First-principles data

Formula	Space group	Case	Method	Result
C10H8Cl2CuI2N2	P-1, no. 2	+1.5% uniaxial strain along [100]	r²SCAN+D3(BJ)	longest C–X distance (X = first-shell neighbor) 1.388 Å; ⟨ε_⊥⟩ -0.314 %
Se3Sn4Te	-	ultrathin sheet, +1.5% biaxial strain in its plane	SCAN+rVV10	calculated bandgap 1.3 eV
SnBi4S7	Cm	-3% uniaxial strain along [100]	WC	directional harmonic mean hole mass ⟨1/m_h*⟩⁻¹ 0.373 mₑ
AgCNO	P-1, no. 2	-	r²SCAN+D3(BJ)	mean atomic volume 15 Å^3/atom